Simulation summary

## NiPbI4 [C2/m], free-standing 2D crystal, 1L nanosheet
rev-vdW-DF2 results
remark: doubtful
mean electron effective mass: 1.34 electron masses

## half-Heusler NiYSb
DFT-PBEsol results
mean electron effective mass: 0.76 electron masses

## Mg6AsP2Br3 [R32]
DFT-PBEsol results
mean electron effective mass: 0.22 electron masses

## ZnCdMg2O4 [R-3m]
DFT-PBEsol results
mean electron effective mass: 0.25 electron masses